DFT results

r²SCAN run on Mg₂HgS₃ (Fdd2, #43) finished: energy separation ΔE to the next valence band = 0.00 eV
r²SCAN run on Ba₂Ge₃ (Cmcm, #63) finished: plasma frequency = 3.16 eV, RMS Fermi velocity = 4.44 ×10⁵ m/s, resistivity–mean free path product (ρλ) = 24.2 ×10⁻¹⁶ Ω m², plasma frequency along the direction where it is lowest = 1.23 eV, ħω_p (max) = 4.76 eV, ρλ along the most favorable axis = 11.1 ×10⁻¹⁶ Ω m²
r2SCAN+U run on HgZnNiF6 (P-31c) finished: Weiss temperature = -1.9 K
r2SCAN+U run on ZnScCrO₄ (Imma, #74) finished: atomic volume = 11.1 Å³/atom
r2SCAN+rVV10 run on NiPtBi₄ (P2₁/c, #14) finished: electron occupation of the 6p subshell per bismuth atom = 3.2, occupied Bi 6p band center relative to the Fermi level = -2.98 eV
r²SCAN run on Ag₂Au₈Al (C2/m, #12) finished: shortest Au–Al bond length = 2.75 Å, distance between nearest gold atoms = 2.81 Å, shortest Ag–Au bond length = 2.88 Å
r2SCAN+rVV10 run on La₄GeSbSe₂ (P2/m, #10) finished: elastic modulus c46 = 20.0 GPa
r²SCAN run on CaAg2GeSi (I4mm) finished: shortest Ge–Si bond length = 2.33 Å, shortest Ag–Si bond length = 2.58 Å, shortest Ca–Ge bond length = 3.24 Å
r²SCAN run on Rb₃H₃As₂O₈ (P1, #1) finished: atomic volume = 15.3 Å³/atom
r²SCAN run on Er₃NiAl₃Ge₂ (P-62m, #189) finished: worst-axis resistivity scaling figure of merit ρ0 × λ = 31.4 ×10⁻¹⁶ Ω m²
r²SCAN run on Co₅Cu (Amm2, #38) finished: electron occupation of the 3d subshell per cobalt atom = 7.8, occupied Co 3d band center relative to the Fermi level = -2.73 eV, electron occupation of the 3d subshell per copper atom = 9.7, occupied Cu 3d band center relative to the Fermi level = -3.43 eV
r²SCAN run on KFeZrS₃ (Cmcm, #63) finished: Fe 3d contribution to N(EF) in states per eV per Fe atom = 1.06, Zr 4d contribution to N(EF) in states per eV per Zr atom = 0.19, S 3p contribution to N(EF) in states per eV per S atom = 0.048